| Formula | Space group | Method | Plasma energy of the free electrons [eV] |
|---|---|---|---|
| cubic Sc4S3 | Pm-3m | r²SCAN, from the optical spectrum | 4.22 |
| D03 Ta3W | Fm-3m | r²SCAN, from the optical spectrum | 8.36 |
| tetragonal Nb2Te | P4/nmm | r²SCAN, from the optical spectrum | 2.40 |
| orthorhombic CrSc2C3 | Pbam | r²SCAN, from the optical spectrum | 2.71 |
| orthorhombic GaMn5 | Cmmm | r²SCAN, from the optical spectrum | 3.85 |
| NiPdTe | P4/nmm | r²SCAN, from the optical spectrum | 5.19 |
| NaBa2O | Cmme | r²SCAN, from the optical spectrum | 2.39 |
| Nb3Mo2Ru | Cmmm | r²SCAN, from the optical spectrum | 5.31 |